DFT results

- 2H-moly disulfide in P6₃/mmc, rhenium substitutional on molybdenum next to a chlorine substitutional on sulfur, 2H polytype, at the measured lattice, charge 0, atom: Cl with 2 Mo at 2.49 Å, 4 S at 2.97 to 3.21 Å and 1 Re at 3.12 Å, part of the defect: r2SCAN ΔSCF (remark: such values missed their lab check, which had only other elements) core-level Cl 2p binding-energy shift (relative to Cl on S's site at charge +1) -1.93 eV, initial-state part of the Cl 2p shift (relative to Cl on S's site at charge +1) -1.92 eV, final-state (screening) part of the Cl 2p shift (relative to Cl on S's site at charge +1) -0.01 eV
- 4H-carborundum, oxygen interstitial next to a chlorine substitutional on carbon, 4H polytype, charge -1, on the C site with 4 Si at 1.89 Å, atom: Cl with 4 Si at 2.08 to 2.55 Å and 1 O at 2.31 Å, part of the defect: r2SCAN ΔSCF (remark: such values missed their lab check, which had only other elements) core-level Cl 2p binding-energy shift (relative to Cl on C's site at charge +3) -3.54 eV, initial-state part of the Cl 2p shift (relative to Cl on C's site at charge +3) -3.59 eV, final-state (screening) part of the Cl 2p shift (relative to Cl on C's site at charge +3) 0.05 eV
- tungstenite (tungsten(IV) sulfide) in P6₃/mmc, niobium substitutional on tungsten next to a chlorine substitutional on sulfur, 2H polytype, at the measured lattice, charge 0, atom: Cl with 2 W at 2.47 Å, 1 Nb at 2.50 Å and 4 S at 3.14 to 3.17 Å, part of the defect: r2SCAN ΔSCF (remark: such values missed their lab check, which had only other elements) core-level Cl 2p binding-energy shift (relative to Cl on S's site at charge +1) -0.65 eV, initial-state part of the Cl 2p shift (relative to Cl on S's site at charge +1) -0.72 eV, final-state (screening) part of the Cl 2p shift (relative to Cl on S's site at charge +1) 0.07 eV